Computed values

When Fe3Co2Al3 in R3m (at 3 GPa) is calculated with GGA-PBEsol, the electronic DOS in a window of about ±0.2 eV centered on the Fermi energy is 0.677 states/eV per atom, the near-E_F spin polarization is 34.23 % and the maximum local spin moment is 2.373 Bohr magnetons.